DFT results

compound & space group & theory & result \\
\hline
tetragonal Cr$_2$Pd$_9$Zn & P4/mmm, no. 123 & r2SCAN & n(Cr 3d) per atom summed over filled states 4.8; occupied Cr 3d band center relative to the Fermi level -1.82 eV; n(Pd 4d) per atom summed over filled states 9.4; occupied Pd 4d band center relative to the Fermi level -2.74 eV; n(Zn 3d) per atom summed over filled states 10; occupied Zn 3d band center relative to the Fermi level -6.97 eV \\
Na4CuIn3O8 & C2/m & r2SCAN & n(Cu 3d) per atom summed over filled states 9.1; VBM-referenced center of mass of the occupied Cu 3d partial DOS -2.76 eV; n(In 5s) per atom summed over filled states 0.6; VBM-referenced center of mass of the occupied In 5s partial DOS -4.66 eV; n(In 5p) per atom summed over filled states 0.7; VBM-referenced center of mass of the occupied In 5p partial DOS -3.04 eV \\
cubic BaAuAl & P2$_1$3, no. 198 & r2SCAN & n(Ba 5p) per atom summed over filled states 6.0; occupied Ba 5p band center relative to the Fermi level -14.02 eV; n(Au 5d) per atom summed over filled states 9.7; occupied Au 5d band center relative to the Fermi level -5.12 eV; n(Al 3p) per atom summed over filled states 2.8; occupied Al 3p band center relative to the Fermi level -2.12 eV \\
Cs2LiP & Cmcm & r²SCAN+rVV10 & n(Cs 5p) per atom summed over filled states 5.9; VBM-referenced center of mass of the occupied Cs 5p partial DOS -9.61 eV; n(P 3p) per atom summed over filled states 4.8; VBM-referenced center of mass of the occupied P 3p partial DOS -0.44 eV \\
tetragonal SrGa$_2$Te$_4$ & I4/m, no. 87 & r²SCAN+rVV10 & n(Ga 4s) per atom summed over filled states 1.1; VBM-referenced center of mass of the occupied Ga 4s partial DOS -6.59 eV; n(Ga 4p) per atom summed over filled states 1.9; n(Te 5s) per atom summed over filled states 1.8; VBM-referenced center of mass of the occupied Te 5s partial DOS -10.43 eV; n(Te 5p) per atom summed over filled states 4.5 \\
trigonal Y$_2$ZnGa$_3$ & P3m1, no. 156 & r2SCAN & n(Ga 4p) per atom summed over filled states 2.5; occupied Ga 4p band center relative to the Fermi level -2.80 eV \\
monoclinic K$_3$GaO$_3$ & C2/m, no. 12 & r2SCAN & n(O 2p) per atom summed over filled states 5.2; VBM-referenced center of mass of the occupied O 2p partial DOS -0.97 eV \\
orthorhombic MgAl$_4$S$_7$ & Pmn2$_1$, no. 31 & r2SCAN & n(Al 3p) per atom summed over filled states 1.6; n(S 3p) per atom summed over filled states 4.8; VBM-referenced center of mass of the occupied S 3p partial DOS -1.97 eV \\
orthorhombic NbV$_6$Mo & Amm2, no. 38 & r2SCAN & n(Nb 4d) per atom summed over filled states 4.5; occupied Nb 4d band center relative to the Fermi level -2.09 eV; n(V 3d) per atom summed over filled states 3.9; occupied V 3d band center relative to the Fermi level -1.47 eV; n(Mo 4d) per atom summed over filled states 5.5; occupied Mo 4d band center relative to the Fermi level -2.15 eV \\
tetragonal LaPt$_3$B & P4mm, no. 99 & r2SCAN & n(B 2p) per atom summed over filled states 2.5; occupied B 2p band center relative to the Fermi level -4.64 eV \\
tetragonal Sr$_2$Pt$_3$ZnSi$_4$ & P$\bar{4}$m2, no. 115 & r2SCAN & n(Pt 5d) per atom summed over filled states 9.1; occupied Pt 5d band center relative to the Fermi level -4.11 eV; n(Zn 3d) per atom summed over filled states 9.9; occupied Zn 3d band center relative to the Fermi level -7.60 eV; n(Si 3p) per atom summed over filled states 3.2; occupied Si 3p band center relative to the Fermi level -3.44 eV \\
Sc14ZrAl & Amm2 & r2SCAN & n(Sc 3d) per atom summed over filled states 1.9; occupied Sc 3d band center relative to the Fermi level -0.85 eV; n(Zr 4d) per atom summed over filled states 3.2; occupied Zr 4d band center relative to the Fermi level -0.95 eV; n(Al 3p) per atom summed over filled states 2.8; occupied Al 3p band center relative to the Fermi level -1.86 eV \\
hexagonal Ce$_5$AgSn$_3$ & P6$_3$/mcm, no. 193 & r2SCAN & n(Ce 5d) per atom summed over filled states 2.1; occupied Ce 5d band center relative to the Fermi level -1.63 eV; n(Ce 4f) per atom summed over filled states 1.1; occupied Ce 4f band center relative to the Fermi level -0.45 eV; n(Ag 4d) per atom summed over filled states 9.8; occupied Ag 4d band center relative to the Fermi level -4.89 eV \\
C2H8N5O3P & P21/c & r²SCAN+rVV10 & n(O 2p) per atom summed over filled states 5.0; VBM-referenced center of mass of the occupied O 2p partial DOS -4.33 eV; n(N 2p) per atom summed over filled states 3.7; VBM-referenced center of mass of the occupied N 2p partial DOS -5.95 eV \\
tetragonal cobalt(II) selenide & P4/nmm, no. 129 & r²SCAN+rVV10 & n(Co 3d) per atom summed over filled states 7.7; occupied Co 3d band center relative to the Fermi level -2.55 eV; n(Se 4p) per atom summed over filled states 4.5; occupied Se 4p band center relative to the Fermi level -4.27 eV \\
YAlGe & I4/mmm & r2SCAN & n(Ge 4p) per atom summed over filled states 3.0; occupied Ge 4p band center relative to the Fermi level -3.01 eV \\